DFT results

Formula  Symmetry  System  Functional  Near-Fermi-level density of states (DOS, window half-width ≈ 0.2 eV) [states/eV per atom]
Ta2NbWRu2  Cmmm  (100) face, film 4.4 angstroms in thickness  r2SCAN meta-GGA  0.842
La3CoAl3Si2  P-62m  (10-10) face, film 12.2 angstroms in thickness  r²SCAN+rVV10  0.539
Y3Sc2  R-3m  (11-20) surface, 6.8 Å film  DFT-LDA  2.295
Sc3Cu2Al  P4/mmm  (101) face, film 12.3 angstroms in thickness  HSE06 hybrid DFT  0.465